Computed values

Y3Al [Pm-3m], (311) surface, 8.5 Å film; DFT-r2SCAN; mean density of states in a window of roughly ±0.2 eV centred on EF: 1.256 states/eV per atom
RuIr [P-6m2, No. 187]; DFT-PBEsol; mean density of states in a window of roughly ±0.2 eV centred on EF: 0.877 states/eV per atom
Y3Au5(10-10) surface [P-62m, No. 189], 12.6 Å thick film; r²SCAN+SOC; mean density of states in a window of roughly ±0.2 eV centred on EF: 0.664 states/eV per atom
lanthanum cobalt oxyphosphide(1 0 0) surface [P4/nmm, No. 129], 5.8 Å thick film; vdW-DF-C09; mean density of states in a window of roughly ±0.2 eV centred on EF: 0.330 states/eV per atom; largest local magnetic moment (spin contribution): 0.001 Bohr magnetons